{"formula": "spinel MgGa2O4", "xc": "DFT (r2SCAN)", "theoretical density [g/cc]": 5.20, "energy relative to the most stable decomposition products [meV per atom]": 21, "cohesive energy [eV/atom]": 5.03, "experiment": "density = 5.317 g/cm³ (spinel, single crystal, X-ray density)"}
{"formula": "Mn3Ge5Br16", "sg": "C2/m", "xc": "DFT (r2SCAN)", "theoretical density [g/cc]": 4.18, "energy relative to the most stable decomposition products [meV per atom]": 25, "cohesive energy [eV/atom]": 2.91}